First-principles data

r2SCAN+U+rVV10 run on VO[BO2F(OH)] (space group P212121) finished: average volume per atom = 9.3 Å3/atom
r²SCAN run on Pd3Pb3Bi4 (space group Cmcm) finished: formation enthalpy = -0.17 eV per atom
r²SCAN run on NaMgHf2B6 (space group P-3m1) finished: formation enthalpy = -0.63 eV per atom
r²SCAN run on KHf4Nb2N9 (space group C2), (11-2) surface finished: specific surface energy = 1.41 J/m2
r2SCAN+rVV10 run on CsY2Te3 (space group P-6m2) (remark: the magnetic order is undecided) finished: maximum local magnetic moment = 0.06 μB, magnetization = 0.02 T, absolute spin polarisation at the Fermi level = 21 %, E(lowest non-FM order) − E(FM) = 2 meV per magnetic atom
GGA-PBEsol run on Mg2Ti2Pt3 (space group I4/mmm) finished: ρ = 10.75 g/cc, signed distance to the hull of all other phases (positive above) = 87 meV per atom, N(EF) = 0.91 per eV per atom
r2SCAN+rVV10 run on Rb4BeNb2Te8 (space group P-1) finished: G = 6 GPa, modulus of elasticity = 15 GPa
r²SCAN run on ScPtAl (space group Imma) finished: net transport spin polarization along the majority-spin direction = 0.00 %, minimum plasma frequency over all directions = 3.61 eV, maximum plasma frequency over all directions = 4.91 eV, electron mean free path–resistivity product λρ_0 = 13.0 10⁻¹⁶ Ω m², best-axis resistivity scaling figure of merit ρ0 × λ = 11.1 10⁻¹⁶ Ω m², resistivity–mean free path product along the least favorable axis = 18.2 10⁻¹⁶ Ω m²